Calculated properties

With r²SCAN+rVV10, we obtain for melt-quenched amorphous Sn<sub>0.62</sub>Zn<sub>0.38</sub>O<sub>1.62</sub> (remark: a learned potential made the glass) a constant-volume specific heat (harmonic approximation, 500 K) of 0.472 kJ/(kg K) and a constant-volume specific heat (harmonic approximation, 600 K) of 0.487 kJ/(kg K). With a learned potential, we obtain for amorphous Ge32Se68 a ρ<sub>mass</sub> of 3.887 g cm⁻³, a number of atoms per unit volume of 30.422 atoms/nm³ and an average coordination of 2.646. With a learned potential, we obtain for amorphous Si58Sr42 oxide a ρ<sub>mass</sub> of 3.321 g cm⁻³, a number of atoms per unit volume of 65.863 atoms/nm³ and a cation coordination number (average) of 5.207. Calculations on melt-quenched amorphous SiCaO<sub>x</sub>N<sub>y</sub> (Si:Ca = 79:21, O:N = 82:18) with r²SCAN+rVV10 (remark: a learned potential made the glass; this method failed its lab check; its conductivities tend to be low) yield an Allen-Feldman thermal conductivity at 100 K of 0.419 W/(m·K), an Allen-Feldman thermal conductivity at 150 K of 0.588 W/(m·K), an Allen-Feldman thermal conductivity at 200 K of 0.705 W/(m·K), an Allen-Feldman thermal conductivity at 250 K of 0.789 W/(m·K), an Allen-Feldman thermal conductivity at 400 K of 0.939 W/(m·K) and an Allen-Feldman thermal conductivity at 500 K of 0.993 W/(m·K).